Computed values

Calculations on the (02-21) facet of CrRu₁₁AlGe₁₁ (chromium ruthenium aluminum germanide) (P3) with r²SCAN yield a surface energy γ of 1.90 J m-2. Calculations on an intermetallic Mg₃BeGa₅(11-23) slab (P321) with r²SCAN yield a surface energy γ of 0.94 J m-2. With r²SCAN, we obtain for a Ba₁₆GdSc₁₄AlO₄₀(1 0 0) slab (Pm) a surface energy γ of 0.89 J m-2. With r²SCAN, we obtain for the (3 1 1) facet of K₂DyReO₆ (potassium dysprosium rhenium oxide) (Fm-3m) a surface energy γ of 1.21 J m-2. With PBEsol, we obtain for a Ca₃Ga₃Ge₂SbO₁₄(10-10) slab (P321) a surface energy γ of 0.90 J m-2. Calculations on the (130) surface of Mg2VO3 (Immm) with r²SCAN yield a surface energy γ of 1.22 J m-2. With r2SCAN+D4, we obtain for the (22-1) surface of U2GeSe (C2/c) a surface energy γ of 1.01 J m-2. Calculations on the (2 1 0) facet of YSc₇V₇O₂₈(NO₄) (Fmm2) with r²SCAN yield a surface energy γ of 0.75 J m-2.